We ran RPBE//r2SCAN+rVV10 on a neutral Se atom on Ge's site in clean Ge(111)-2×2 adatom surface (cell cross-section 1.66 nm² parallel to the surface) (remark: r2SCAN+rVV10 missed its lab check; includes a rearrangement of the surface) and found that its energy of segregation from the sixth to the first (top) atomic layer at a site carrying an adatom, negative when favourable is -1.58 eV.